Simulation summary

Y2ZrIr3 (P4/mmm), +2% biaxial strain in the (001) plane, other dimensions held by BLYP (remark: doubtful) -> density of states within about 0.2 eV of the Fermi level 0.586 states/eV per atom
Ag4Au5Cu (P2/m) by r2SCAN+rVV10 -> density of states within about 0.2 eV of the Fermi level 0.246 states/eV per atom
HgInAs (C2/m), +2.4% uniaxial strain along [001], other dimensions held by MGGAC -> density of states within about 0.2 eV of the Fermi level 0.319 states/eV per atom
NbWPtCu (Pmm2), at 16 GPa by r2SCAN+D3(BJ)-ATM -> density of states within about 0.2 eV of the Fermi level 0.609 states/eV per atom, mean Fermi velocity 4.316 10⁵ m/s
MoFe3 (P63/mmc) by vdW-DF-cx -> density of states within about 0.2 eV of the Fermi level 1.249 states/eV per atom, spin polarisation near the Fermi level -20.11 %, largest spin moment on one atom 0.358 μB
Ru6PtNi2 (P-3m1) by r2SCAN -> density of states within about 0.2 eV of the Fermi level 1.227 states/eV per atom
Sc2CoAl (P4/mmm), on the lattice of Sc2CoIn by PBEsol -> density of states within about 0.2 eV of the Fermi level 0.541 states/eV per atom, mean Fermi velocity 3.971 10⁵ m/s, spin polarisation near the Fermi level 15.02 %, largest spin moment on one atom 0.742 μB, magnetocrystalline anisotropy (positive for an easy axis) -0.003 meV/atom, magnetocrystalline anisotropy per volume (positive for an easy axis) -0.030 MJ/m³
PbHgZnTe3 (I4mm), at 4 GPa by PBEsol -> density of states within about 0.2 eV of the Fermi level 0.434 states/eV per atom
AlGa (R-3m) by PBEsol -> density of states within about 0.2 eV of the Fermi level 0.402 states/eV per atom, mean Fermi velocity 14.22 10⁵ m/s, energy relative to the Amm2 structure -31.31 meV/atom
La2Ni4CoSi3 (P-4m2) by PBEsol+SOC -> density of states within about 0.2 eV of the Fermi level 0.908 states/eV per atom, largest spin moment on one atom 1.613 μB, largest orbital moment on one atom, in size 0.124 μB
CmO2 (Fm-3m) by r2SCAN (remark: doubtful) -> density of states within about 0.2 eV of the Fermi level 0.597 states/eV per atom, mean Fermi velocity 2.022 10⁵ m/s, spin polarisation near the Fermi level 100 %
AuCuIn2Pb4 (P3m1) by PBEsol (remark: doubtful) -> density of states within about 0.2 eV of the Fermi level 0.411 states/eV per atom
PdSe (R-3m) by LDA (VWN) -> density of states within about 0.2 eV of the Fermi level 0.556 states/eV per atom, mean Fermi velocity 6.483 10⁵ m/s
LaPd2Al2 (P4/nmm), +1% biaxial strain in the (001) plane by HSE06 -> density of states within about 0.2 eV of the Fermi level 0.473 states/eV per atom, energy relative to the unstrained cell 1.243 meV/atom, mean in-plane stress, positive in tension 1.214 GPa
SrMnAs (P4/nmm), at 4.5 GPa by LDA -> density of states within about 0.2 eV of the Fermi level 0.579 states/eV per atom, spin polarisation near the Fermi level -28.79 %, largest spin moment on one atom 1.739 μB
La3B2C2N2 (C2/m) by PBEsol -> density of states within about 0.2 eV of the Fermi level 0.223 states/eV per atom
Gd2Pd6In (P-3m1) by PBEsol (remark: doubtful) -> density of states within about 0.2 eV of the Fermi level 0.387 states/eV per atom
B2 PdAl (Pm-3m), -0.5% uniaxial strain along [111] by PBEsol -> density of states within about 0.2 eV of the Fermi level 0.316 states/eV per atom, mean Fermi velocity 10.42 10⁵ m/s, energy relative to the unstrained cell 0.350 meV/atom, uniaxial stress, positive in tension -1.199 GPa
WRe2S4Se2 (P-6m2) by mBEEF -> density of states within about 0.2 eV of the Fermi level 0.494 states/eV per atom
MnBSn (P2_1/m) by r2SCAN+rVV10 -> density of states within about 0.2 eV of the Fermi level 0.386 states/eV per atom
Sn2SSe3 (P3m1), on the lattice of Mo2SSe3 by TASK -> density of states within about 0.2 eV of the Fermi level 0.471 states/eV per atom
Y3ScGeBiSe2 (Pm) by MS-PBEl -> density of states within about 0.2 eV of the Fermi level 0.269 states/eV per atom
AuAg4 (Immm) by r2SCAN+rVV10 -> density of states within about 0.2 eV of the Fermi level 0.240 states/eV per atom
ScCrW4 (Cm), at 3 GPa by r2SCAN -> density of states within about 0.2 eV of the Fermi level 0.674 states/eV per atom